Simulation summary

formula	symmetry	case	theory	average Al–O bond length over 3 bonds to the defect Al [Å]
α-quartz SiO2	P3221	Al_Si–Sn_Si complex, charge state 0, C1 symmetry	HSE06 at r2SCAN's lattice	1.703